The band of the Mo-O stretch of O bonded to Mo (the lower in wavenumber of 2 such; one mode per cell) at the reacting site after the step O-SiMe3* + MoO2Cl2 → O-MoO2Cl* + SiMe3Cl (earlier: SiMe3(NMe2) binds at O-H and loses NMe2 as HNMe2) on α-cristobalite SiO2(101) with 4.9 single silanols per nm² (1.6 nm² cell) was studied in r²SCAN+rVV10 (remark: such values missed their lab check in r2SCAN+rVV10; the product may have lower forms), where its harmonic frequency equals 968 1/cm and its ν̃_harm with H replaced by ²H equals 971 1/cm.